DFT results

## polar orthorhombic (Pca21) HfO2 with Ti on 6.25% of the cation sites, (001) film at -3% biaxial strain, one quasi-random Hf30Ti2O64 cell, single domain, axis 1 the long one and 3 along the polarization as counted from fluorite
DFT-r2SCAN results
remark: not checked against measurements
effective thin-film piezoelectric coefficient d33,f (substrate-clamped, along the surface normal): -0.48 pm/V

## Ca-doped polar orthorhombic HfO2 (Pca2₁) with Ca on 3.12% of cation sites and charge-compensating vacancies on 1.56% of O sites, biaxially strained (+2%) (001) film, one Hf31CaO63 special quasi-random supercell, monodomain state, direction 1 the long axis and direction 3 the polar axis, with P measured from fluorite
r2SCAN+rVV10 results
remark: not checked against measurements
effective thin-film piezoelectric coefficient d33,f (substrate-clamped, along the surface normal): -5.47 pm/V

## wurtzite GaN with 33.3% Lu on the cation sublattice, (0001) film, εxx = εyy = -1%, single SQS cell (Ga32Lu16N48), single ferroelectric domain
DFT-r2SCAN results
remark: the same calculation in r2SCAN+rVV10 missed its lab check
effective thin-film piezoelectric coefficient d33,f (substrate-clamped, along the surface normal): 5.61 pm/V

## Ca and Ti co-doped wurtzite AlN (16.7% and 16.7% of cation sites, respectively), (0001) film, εxx = εyy = -1%, single SQS cell (Al32Ca8Ti8N48), single ferroelectric domain
DFT-r2SCAN results
remark: the same calculation in r2SCAN+rVV10 missed its lab check
effective thin-film piezoelectric coefficient d33,f (substrate-clamped, along the surface normal): 4.58 pm/V

## wurtzite Al0.67Sc0.33N with 8.33% Ga on the cation sublattice, (0001) film, εxx = εyy = 0%, single SQS cell (Al28Sc16Ga4N48), single ferroelectric domain
r2SCAN+rVV10 results
remark: this method missed its lab check
effective thin-film piezoelectric coefficient d33,f (substrate-clamped, along the surface normal): 11.63 pm/V

## polar orthorhombic (Pca21) ZrO2 with Ce on 6.25% of the cation sites, (001) film at +1% biaxial strain, one quasi-random Zr30Ce2O64 cell, single domain, axis 1 the long one and 3 along the polarization as counted from fluorite
DFT-PBEsol results
remark: not checked against measurements
effective thin-film piezoelectric coefficient d33,f (substrate-clamped, along the surface normal): -5.76 pm/V

## Sr-doped polar orthorhombic HfO2 (Pca2₁) with Sr on 3.12% of cation sites and charge-compensating vacancies on 1.56% of O sites, biaxially strained (+3%) (111) film, one Hf31SrO63 special quasi-random supercell, monodomain state, direction 1 the long axis and direction 3 the polar axis, with P measured from fluorite
r2SCAN+rVV10 results
remark: not checked against measurements; functionals disagree widely
effective thin-film piezoelectric coefficient d33,f (substrate-clamped, along the surface normal): 0.36 pm/V

## wurtzite AlN with 8.33% La on the cation sublattice, (0001) film, εxx = εyy = -3%, single SQS cell (Al44La4N48), single ferroelectric domain
DFT-PBEsol results
remark: the same calculation in r2SCAN+rVV10 missed its lab check
effective thin-film piezoelectric coefficient d33,f (substrate-clamped, along the surface normal): 2.96 pm/V

## wurtzite Al0.67Sc0.33N with 16.7% Ga on the cation sublattice, (0001) film, εxx = εyy = +2%, single SQS cell (Al24Sc16Ga8N48), single ferroelectric domain
DFT-PBEsol results
remark: the same calculation in r2SCAN+rVV10 missed its lab check
effective thin-film piezoelectric coefficient d33,f (substrate-clamped, along the surface normal): 21.38 pm/V

## Y-doped polar orthorhombic ZrO2 (Pca2₁) with Y on 6.25% of cation sites and charge-compensating vacancies on 1.56% of O sites, biaxially strained (-1%) (001) film, one Zr30Y2O63 special quasi-random supercell, monodomain state, direction 1 the long axis and direction 3 the polar axis, with P measured from fluorite
DFT-r2SCAN results
remark: not checked against measurements
effective thin-film piezoelectric coefficient d33,f (substrate-clamped, along the surface normal): -2.57 pm/V

## Pca21-phase HfO2 doped with 6.25% Al and 6.25% Y (cation-site basis) and containing 3.12% compensating O vacancies (O-site basis), 0 GPa, Hf28Al2Y2O62 quasirandom supercell, single configuration, single domain, 1-axis on the long axis, 3-axis on the polarization vector as defined from cubic fluorite
DFT-PBEsol results
remark: not checked against measurements; the polar phase is strongly distorted
d33,f (clamped film, along c): -13.05 pm/V

## polar orthorhombic (Pca21) HfO2 with Gd on 6.25% of the cation sites and compensating vacancies on 1.56% of the O sites, (111) film at 0% biaxial strain, one quasi-random Hf30Gd2O63 cell, single domain, axis 1 the long one and 3 along the polarization as counted from fluorite
DFT-r2SCAN results
remark: not checked against measurements
effective thin-film piezoelectric coefficient d33,f (substrate-clamped, along the surface normal): -2.25 pm/V